A 2D slab of ZrTiS₂Se₂ (uniaxial strain ε_xx = +0.5%, x ∥ shortest lattice vector) was studied in PBEsol, where its strain energy equals 0.055 meV/atom and its in-plane uniaxial stress (+ tensile, − compressive) equals 0.306 N/m.
Within GFN1-xTB (tight binding), rhombohedral ordered Ge₀.₆₂₅Si₀.₃₇₅ (R3m) (+0.75% uniaxial deformation along [0001]) is found to have a strain energy of 0.468 meV/atom and an axial stress under uniaxial loading (tensile positive) of 0.848 GPa.